Computed values

| compound | system | theory | remark | C_Q (e²qQ/h) of ⁶⁷Zn [MHz] |
|---|---|---|---|---|
| low-density amorphous InGaZnO₄ (4.75 g/cm³) | Zn atom (bonded to 3 O; 3.01 Å from the defect) at interstitial H (charge +1; as a hydroxyl; nearest metals In at 2.8 Å, In at 2.8 Å, Ga at 2.8 Å, In at 2.9 Å and Ga at 2.9 Å) | LAK on r²SCAN geometries | such values missed their lab check; a learned potential made the glass | 51.0 |